Computed values

RbBaFeH6 [F-43m]
functional: DFT-r2SCAN
Rb 4p orbital occupancy per atom: 6.0
occupied Rb 4p band centre relative to the VBM: -10.87 eV
Ba 5p orbital occupancy per atom: 6.0
occupied Ba 5p band centre relative to the VBM: -13.13 eV
Fe 3d orbital occupancy per atom: 6.8
occupied Fe 3d band centre relative to the VBM: -1.54 eV